DFT results

Within EAM (force field), trigonal Pt$_3$Ag$_2$Cu (space group #164) ([11-20] axis strained uniaxially by +1%) (remark: without LO-TO splitting) is found to have a highest Γ-point phonon frequency of 234 cm⁻¹.
orthorhombic InZrF$_5$ (space group #44) was studied in SevenNet-0 (machine-learned potential) (remark: doubtful; without LO-TO splitting), where its highest Γ-point phonon frequency equals 566 cm⁻¹.
Within PBEsol, Y2Ag2Se3S (space group Cm) (at 8 GPa) (remark: without LO-TO splitting) is found to have a highest Γ-point phonon frequency of 309 cm⁻¹.
Within r2SCAN, tetragonal ScSnTe (space group #129) (remark: without LO-TO splitting) is found to have a highest Γ-point phonon frequency of 186 cm⁻¹.